First-principles data

Formula, Space group, Method, Remark, Result
argon(100) (Fm3̄m)/krypton difluoride (101) (I4/mmm) interface, -, r2SCAN+rVV10, -, work per unit area to separate the interface into two free surfaces 0.0876 J/m²; shortest interfacial contact distance 3.22 Å; interfacial dipole -0.0738 eV
β-Al0.5In0.25Ga1.25O3/β-Al1.5In0.25Ga0.25O3 on β-Al0.75Ga1.25O3(010), -, a dielectric-dependent hybrid with spin–orbit coupling, -, conduction band lineup (second layer measured from the first layer) 0.785 eV; calculated band gap of the first layer 5.24 eV; calculated band gap of the second layer 6.35 eV
titanium dioxide (100) (P4₂/mnm)/holmium nitride (100) (Fm3̄m) interface, -, r2SCAN+rVV10, -, work per unit area to separate the interface into two free surfaces 0.676 J/m²; shortest interfacial contact distance 2.33 Å; interfacial dipole 1.43 eV
titanium(101̄0) (P6₃/mmc) on a magnesium antimonate (101) (P4₂/mnm) substrate, -, r2SCAN+rVV10 with HSE06 band edges, this method failed a lab check: a barrier's change between two metals on one substrate, Schottky barrier Φ_n -0.217 eV; Schottky barrier Φ_p 3.49 eV
molybdenum dioxide (101̄) (P2₁/c)/magnesium telluride (101̄0) (P6₃mc) interface, -, r2SCAN+rVV10, -, shortest interfacial contact distance 1.92 Å; interfacial dipole -0.844 eV
bismuth oxybromide (001) (P4/nmm) on top of BiCuS₂(001) (Pnma), -, r2SCAN+rVV10 with HSE06 band edges, -, valence band lineup (film measured from the substrate) -1.83 eV; conduction band lineup (film measured from the substrate) -0.239 eV
holmium monotelluride (100) (Fm3̄m)/sodium bromide (100) (Fm3̄m) interface, -, r2SCAN+rVV10, -, shortest interfacial contact distance 3.07 Å; interfacial dipole 0.748 eV
cadmium selenide (111)A (F4̄3m) on top of cesium peroxide (010) (Immm), -, r2SCAN+rVV10 with HSE06 band edges, -, valence band lineup (film measured from the substrate) -0.588 eV; conduction band lineup (film measured from the substrate) -2.43 eV
"sodium chloride (110) (Fm3̄m) on top of neodymium aluminate (101̄4) (R3̄c), fit 2", -, r2SCAN+rVV10 with HSE06 band edges, 4f levels left out, valence band lineup (film measured from the substrate) -0.945 eV; conduction band lineup (film measured from the substrate) 0.0639 eV
"P-3m1 MgI2(0001) on F-43m GaAs(110), fit 3", -, r2SCAN+rVV10 with HSE06 band edges, -, valence band lineup (film measured from the substrate) -1.60 eV; conduction band lineup (film measured from the substrate) 1.23 eV
palmierite-type Nb₂Ba₃O₈, -, r2SCAN meta-GGA, -, mass per unit volume 5.32 g/cm3; formation energy with respect to competing phases 24 meV/atom; cohesive energy of the solid 6.37 eV/atom
strontium hafnate (001) (Pnma) on top of strontium pyroniobate (010) (Cmc2₁), -, r2SCAN+rVV10 with HSE06 band edges, -, valence band lineup (film measured from the substrate) 0.280 eV; conduction band lineup (film measured from the substrate) 1.97 eV
strontium hafnate (001) (orthorhombic perovskite structure) with a chromium(110) overlayer, -, r2SCAN+rVV10, this method failed a lab check: a work of adhesion's change between two substrates, "reversible work per unit area to separate the interface into two free surfaces 2.01 J/m²; effective work of adhesion min(W_sep, 2γ_metal) 2.01 J/m²; contact angle 111 degrees"
platinum(111) (Fm3̄m) on a germanium telluride (112̄0) (R3m) substrate, -, r2SCAN+rVV10 with HSE06 band edges, this method failed a lab check: a barrier's change between two metals on one substrate, Schottky barrier Φ_n 0.667 eV
Fm-3m MgO(100) on I4/mmm Ca4Sb2O(001), -, r2SCAN+rVV10, -, work per unit area to separate the interface into two free surfaces 0.519 J/m²; shortest interfacial contact distance 2.37 Å; interfacial dipole -0.835 eV
titanium aluminide (101) (P4/mmm)/CuAu₃(111) (Pm3̄m) interface, -, r2SCAN+rVV10, -, work per unit area to separate the interface into two free surfaces 3.50 J/m²; shortest interfacial contact distance 2.68 Å; junction contact potential -0.748 eV
tungsten carbide (101̄1) (P6̄m2)/MgO₂H₂(0001) (P3̄m1) interface, -, r2SCAN+rVV10, -, shortest interfacial contact distance 1.97 Å; interfacial dipole 3.43 eV
CoPt(001) (P4/mmm)/zirconium disulfide (0001) (P3̄m1) interface, -, r2SCAN+rVV10, -, shortest interfacial contact distance 2.21 Å; interfacial dipole -0.838 eV
La₂TiO₅(100) (Pnma)/sodium chloride (100) (Fm3̄m) interface, -, r2SCAN+rVV10, -, work per unit area to separate the interface into two free surfaces 0.754 J/m²; shortest interfacial contact distance 2.15 Å; interfacial dipole 0.760 eV
Ta(110) on HfO2(110) (polar orthorhombic hafnia structure), -, r2SCAN+rVV10, this method failed a lab check: a work of adhesion's change between two substrates, "reversible work per unit area to separate the interface into two free surfaces 2.35 J/m²; effective work of adhesion min(W_sep, 2γ_metal) 2.35 J/m²; contact angle 100 degrees"
"calcium sulfate (100) (Cmcm) on top of zirconium germanate (112) (I4₁/a), fit 2", -, r2SCAN+rVV10 with HSE06 band edges, -, valence band lineup (film measured from the substrate) -0.811 eV; conduction band lineup (film measured from the substrate) 1.58 eV
Pm-3m ScF3(100) on P4/nmm BiOCl(001), -, r2SCAN+rVV10, -, work per unit area to separate the interface into two free surfaces 0.428 J/m²; shortest interfacial contact distance 2.52 Å; interfacial dipole 1.10 eV
tungsten mononitride (101̄0) (P6̄m2) on a rubidium hydride (100) (Fm3̄m) substrate, -, r2SCAN+rVV10 with HSE06 band edges, this method failed a lab check: a barrier's change between two metals on one substrate, Schottky barrier Φ_n 3.44 eV; Schottky barrier Φ_p 0.463 eV
Fm-3m SrSe(100) on F-43m LuNiSb(100), -, r2SCAN+rVV10 with HSE06 band edges, -, valence band lineup (film measured from the substrate) -2.71 eV; conduction band lineup (film measured from the substrate) -0.113 eV
sodium chloride (100) (Fm3̄m)/lanthanum phosphide (100) (Fm3̄m) interface, -, r2SCAN+rVV10, -, work per unit area to separate the interface into two free surfaces 0.315 J/m²; shortest interfacial contact distance 2.97 Å; interfacial dipole -0.338 eV
calcium sulfide (100) (Fm3̄m) on top of lanthanum copper oxyselenide (102) (P4/nmm), -, r2SCAN+rVV10 with HSE06 band edges, -, valence band lineup (film measured from the substrate) -1.29 eV; conduction band lineup (film measured from the substrate) -0.521 eV
monolayer antimonene on PtTe2, -, r2SCAN+rVV10, -, unrelaxed separation energy per unit area 0.334 J/m²; interlayer distance 3.04 Å; WF of the contact 4.43 eV; VL shift on addition of the two-dimensional layer -0.0941 eV
Fm-3m LiF(100) on Pnma PrScO3(100), -, r2SCAN+rVV10 with HSE06 band edges, 4f levels left out, valence band lineup (film measured from the substrate) -3.09 eV; conduction band lineup (film measured from the substrate) 2.69 eV
Ca₄SbTe₃, Pm3̄m, r2SCAN meta-GGA, -, bulk elastic modulus 39 GPa
platinum(111) (Fm3̄m)/tellurium trioxide (0001) (R3̄c) interface, -, r2SCAN+rVV10, this method failed a lab check: work of separation, work per unit area to separate the interface into two free surfaces 2.40 J/m²
"nickel nitride (0001) (P6₃22) on a tin dioxide (100) (P4₂/mnm) substrate, fit 2", -, r2SCAN+rVV10 with HSE06 band edges, this method failed a lab check: a barrier's change between two metals on one substrate, Schottky barrier Φ_n -0.233 eV; Schottky barrier Φ_p 3.09 eV
calcium orthovanadate (112̄) (C2/m)/carbon(100) (Fd3̄m) interface, -, r2SCAN+rVV10, -, shortest interfacial contact distance 1.38 Å